Computed values

Crystal  Space group  Case  Functional  Remark  Result
Cu2GaHf2(101)  P4/mbm  13.2 Å slab  HISS  -  work function 3.63 eV
BiCsO2  C2/c  neutral Cu interstitial (Cu_{i}), 32-atom cell, μi = μi(pure element)  r2SCAN+D3(BJ)-ATM  doubtful: it includes the strain energy of another functional's geometry  defect formation enthalpy ΔHf 1.88 eV
CoRhSe4Ti  Cm  -  DFT-HSE06  -  theoretical E_gap 0.49 eV
In2AsSb  I-42d  P substituting for As, 1 in 8  DFT-HSE06  doubtful: it includes the strain energy of another functional's geometry  substitution energy 0.12 eV